Computed values

| Formula | Symmetry | System | Theory | Remark | Electron affinity χ [eV] |
|---|---|---|---|---|---|
| In2GaAl2P5 | R3m | (11-20) slab, 8.0 Å film | DFT (PBE) | - | 4.05 |
| PdAs2 | Pa-3 | (001) surface, 6.0 Å film | DFT (PBE) | - | 4.52 |
| Na2MnCl4 | Pbam | (010) surface, 12.0 Å film | revPBE | - | 3.18 |
| Pb4SSe3 | P4/mmm | (110) surface, 12.1 Å film | r2SCAN+rVV10 | doubtful: the k-points may have missed a band edge, or a crossing of bands | 3.26 |
| In3PAsSb | Imm2 | (010) surface, 6.6 Å film | HSE06 hybrid DFT | - | 4.26 |
| InGaAlN3 | P3m1 | (11-20) slab, 6.6 Å film | PBE+D3 | - | 4.32 |
| Si (silicon) | - | (111) slab, 15.7 Å film, hydrogen-capped | DFT-LDA | - | 4.05 |
| ordered Cd0.5Zn0.5Te | R3m | (11-20) slab, 6.6 Å film | PBEsol+D3(BJ) | - | 3.59 |
| AgLiCl2 | R-3m | (10-10) slab, 7.5 Å film | DFT-LDA | - | 4.46 |
| GeSi7 | Cmm2 | (010) surface, 14.2 Å film, hydrogen-capped | HSE06@PBE | - | 3.69 |
| WSeTe | P-3m1 | sheet, 2 layers | DFT-LDA | - | 3.59 |
| AuScO2 | P63/mmc | (10-10) surface, 13.9 Å film | WC | - | 3.34 |
| Ag2ZnSiSe4 | I-4 | (100) slab, 15.0 Å film | DFT (PBE) | - | 4.67 |
| ordered Mg0.5Cd0.5S | P3m1 | (11-20) slab, 6.0 Å film | r2SCAN+D4 | - | 3.37 |
| NaInSe2 | R-3m | (11-20) slab, 5.9 Å film | DFT-LDA | - | 4.07 |
| CsBrF | I4/mmm | (110) slab, 12.1 Å film | DFT (PBEsol) | - | 3.04 |